First-principles data

| crystal | space group | system | theory | calculated minimum direct energy gap [eV] |
|---|---|---|---|---|
| Bi2InS2SbTe4 | Pm | 2D form, 1-layer-thick film | vdW-DF-cx | 0.803 |
| BaCdFP | P4/nmm | (100) surface plane, d_slab = 8.7 Å | r2SCAN+D3(BJ) | 1.433 |